Simulation summary

TaWO4 [I41md] by DFT-PBEsol -> atomic volume 11.4 Å3/atom